revM06 gives Y2GeCl2 (space group R-3m) a calculated min. direct gap of 2.273 eV. PBEsol+DMFT gives tetragonal CrRh12Zn3 (space group P4/mmm, no. 123) a maximum dynamically screened moment of a d shell in the paramagnetic state of 1.121 μ_B, a largest equal-time local magnetic moment of any d shell of 2.374 μ_B and an effective mass enhancement of 1.367. In experiments on PdTe (P63/mmc), the formation enthalpy is -9 kcal/mol (298 K). MS2 gives PdTe (space group P63mc) (remark: doubtful: it relaxed to a cell whose proportions differ from the given one's by over 8%) a formation energy of -0.13 eV per atom. r²SCAN predicts that tetragonal Fe2Ge2Y (space group I4/mmm, no. 139) ((001) in-plane biaxial strain of +1.5%) (remark: doubtful: it relaxed to a cell whose proportions differ from the given one's by over 8%) has a DOS within ~0.2 eV of EF of 0.382 states/eV per atom, a spin polarization near the Fermi level of -24.17 %, a maximum spin magnetic moment on a single atom of 2.752 μ_B, an E_strain of 4.664 meV/atom and a direction-averaged in-plane stress σip (positive for tension) of 2.999 GPa. PBEsol predicts that tetragonal CaFeGe2Ir (space group I-4m2, no. 119) ((100) in-plane biaxial strain of +0.75%) has a magnetic moment per atom of 0.17 μB per atom. PBEsol gives tetragonal Cd2CuGaS4 (space group I-42m, no. 121) (-1% uniaxial deformation along [001]) a me* of 0.10 mₑ. MVS gives tetragonal CoFeZr4 (space group I422, no. 97) a DOS within ~0.2 eV of EF of 0.817 states/eV per atom. optPBE-vdW predicts that cubic AgCuSnY (space group F-43m, no. 216) (remark: doubtful) has an average band velocity magnitude at EF of 8.364 10⁵ m/s. PET-OMAD-S (machine-learned potential) gives tetragonal Cu2PbS4Zn (space group P-42m, no. 111) a V/N of 20.2 Å³/atom. PBEsol predicts that Co6Ta7 mu phase ((0001) in-plane biaxial strain of +1%) has a V/N of 14.0 Å³/atom. HSE06 gives AlMo5 (space group Cmmm) (+0.75% biaxial strain in the (010) plane) a DOS within ~0.2 eV of EF of 0.664 states/eV per atom, an E_strain of 2.154 meV/atom and a direction-averaged in-plane stress σip (positive for tension) of 2.897 GPa. HSE06+BSE gives rhombohedral FGeH6N (space group R3m, no. 160) a lowest direct exciton binding energy of 1.059 eV, a lowest dipole-allowed exciton energy of 5.582 eV and a 589 nm refractive index with excitonic contributions included of 1.672. GW (G0W0@r²SCAN) predicts that orthorhombic AgCsO2 (space group Pmmm, no. 47) has a calculated min. direct gap of 2.857 eV. PET-MAD-S 1.6 (machine-learned potential) predicts that Pb2CdSnSe4 (space group Cmmm) has a V/N of 27.5 Å³/atom. HSE06 gives tetragonal AlCu2 (space group I4/mmm, no. 139) a c13 of 97.35 GPa, a c33 of 195.6 GPa, a c44 of 97.51 GPa and a νH of 0.343. PBEsol predicts that orthorhombic MnSi6 (space group Cmcm, no. 63) has a DOS within ~0.4 eV of EF of 0.399 states/eV per atom. HSE06 predicts that rhombohedral BGaZr2 (space group R-3m, no. 166) ((11-20) in-plane biaxial strain of +0.5%) has a calculated electronic band gap of 0.00 eV. r²SCAN predicts that In4P2BiSb (space group Pm) (Pm order with 50% unlike pairs) has a formation energy of -0.19 eV per atom. r²SCAN gives monoclinic O7Y5 (space group C2/m, no. 12) a theoretical density of 5.642 g/cm³, a mean NN distance of 2.271 Å, an a of 11.00 Å, a unit-cell edge length b of 3.252 Å, a c-axis length of 9.521 Å and a β (conventional cell) of 105.9 °. rev-vdW-DF2 gives trigonal Br2Yb (space group P-3m1, no. 164) a me* of 0.31 mₑ. PET-OMat-S (machine-learned potential) gives PdNi5 (space group P-62m) (on the lattice of MnNi5) a G_Hill of 76.45 GPa, a Young's modulus (Voigt–Reuss–Hill average) of 207.2 GPa, a c11 of 355.5 GPa, a c12 of 193.5 GPa, a c13 of 163.4 GPa and a c33 of 393.9 GPa. HSE06 predicts that tetragonal BeCaTe2 (space group I-42d, no. 122) has a theoretical density of 4.388 g/cm³, a mean NN distance of 2.612 Å, an a of 7.060 Å, a c-axis length of 9.239 Å and an average Ca-site bond length (4 nearest neighbors) of 3.121 Å. MACE-MPA-0 (machine-learned potential) predicts that trigonal Cl6CrRbV (space group P-31c, no. 163) ((0001) in-plane biaxial strain of +1%) has an E_strain of 0.871 meV/atom and a direction-averaged in-plane stress σip (positive for tension) of 0.457 GPa. PET-OMat-S (machine-learned potential) gives monoclinic Au3Co2Fe2Pd5 (space group Cm, no. 8) a bulk modulus K of 151 GPa. rev-vdW-DF2 predicts that trigonal S3Se2Sn3Te (space group P3m1, no. 156) (remark: doubtful: the average over energy may be far from the value at the Fermi level itself, and can even change the other way) has a DOS within ~0.2 eV of EF of 0.193 states/eV per atom. PET-MAD-S 1.6 (machine-learned potential) predicts that LaPtAuZn2 (space group P4/nmm) (remark: doubtful: it relaxed to a cell whose proportions differ from the given one's by over 8%) has a lowest optical phonon frequency at Γ (imaginary shown as negative) of 36.75 cm-1. HSE06 predicts that GaAlB2As4 (space group Ima2) has a V/N of 18.1 Å³/atom. HISS predicts that monoclinic C8H5NiS5 (space group P2_1, no. 4) (P = 6 GPa) has a maximum spin magnetic moment on a single atom of 0.603 μ_B. PET-OMat-S (machine-learned potential) gives triclinic Au5InS4 (space group P-1, no. 2) a V/N of 23.5 Å³/atom. HLE16 gives cubic La2O7Zr2 (space group Fd-3m, no. 227) (remark: doubtful) a harmonic average of the effective mass of holes over crystal directions of 1.781 mₑ. HSE06 gives Tl2LiAlH6 (space group Fm-3m) a calculated electronic band gap of 1.83 eV. HSE06 predicts that VAu3 (space group Pm-3m) (on the lattice of VRh3) has a DOS within ~0.2 eV of EF of 0.341 states/eV per atom, a spin polarization near the Fermi level of 50.31 %, a G_Hill of 121.4 GPa, a Young's modulus (Voigt–Reuss–Hill average) of 335.9 GPa, a c11 of 571.4 GPa and a c12 of 437.9 GPa.